DFT results

monoclinic MgZn5O6 (Cm), ε_biax = +0.8% in the (001) plane | vdW-DF-cx | electron effective mass: 0.19 m0
monoclinic ZrPtS4 (P2/m) | DFT-PBE | electron effective mass: 0.45 m0
Zn2STe (R3m) | PBE+D3 | electron effective mass: 0.12 m0
TiGeSi2N4O2 (P1) | GLLB-SC (remark: doubtful) | electron effective mass: 1.60 m0
monoclinic BaAl2TiO6 (P2_1/m) | DFT-PBEsol | electron effective mass: 0.99 m0
cubic Mg4Al6O12S (I-43m) | AM05 | electron effective mass: 0.39 m0
rhombohedral Ca2ZrSnO6 (R3m), cell parameters taken from Pb2ZrSnO6 | DFT-PBEsol | electron effective mass: 0.41 m0
4H-SiC (P6_3mc), ε_biax = +1% in the (0001) plane | revPBE | electron effective mass: 0.35 m0 [experimental value: unstrained SiC (4H, P63mc): electron mass = 0.36 m_e (conductivity)]
monoclinic Sn2SeH2 (C2/m) | DFT (LDA) | electron effective mass: 0.27 m0
tetragonal GeSiO4 (I4_1md), uniaxial strain ∥ [110]: +0.5% | revPBE+D3(BJ) | electron effective mass: 0.33 m0
cubic KNaZn2F6 (Fm-3m) | revPBE+D3(BJ) | electron effective mass: 0.46 m0
monoclinic Ga3AlPAs3 (Cm), ε_biax = +1.6% in the (010) plane | PBEsol+D3 | electron effective mass: 0.06 m0
SnSi3O8 (Fmm2) | DFT-PBE | electron effective mass: 0.83 m0
rhombohedral NaAgClBr (R3m) | PBE+D3 | electron effective mass: 0.30 m0
monoclinic HfTiO4 (P2_1), uniaxial strain ∥ [100]: -1% | DFT-PBE (remark: doubtful) | electron effective mass: 2.10 m0
tetragonal SrYGaO4 (I4mm) | DFT (LDA) (remark: doubtful) | electron effective mass: 0.59 m0
PbHgS2 (R3m) | DFT-PBE | electron effective mass: 0.13 m0
rhombohedral CsHgAs3O6 (R3), ε_biax = +2% in the (0001) plane | DFT-PBEsol (remark: doubtful: two programs disagree under PBEsol) | electron effective mass: 1.17 m0
monoclinic Y2HfTiO7 (Cm), ε_biax = +0.5% in the (100) plane | DFT-PBE (remark: doubtful: the k-points may have missed a band edge, or a crossing of bands) | electron effective mass: 5.00 m0
cubic Na4H3F (Pm-3m), uniaxial strain ∥ [110]: -1% | rev-vdW-DF2 | electron effective mass: 0.42 m0
rocksalt NaCl (Fm-3m) | DFT-PBE | electron effective mass: 0.40 m0
Cd4MgSe2Te3 (Imm2) | DFT-PBEsol | electron effective mass: 0.08 m0
Zn4InScO7 (P63/mmc), +1% biaxial strain in the (0001) plane | DFT-r2SCAN | electron effective mass: 0.24 m0
tetragonal HfZr3O8 (P-4m2), ε_biax = +1.5% in the (001) plane | PW91 | electron effective mass: 0.85 m0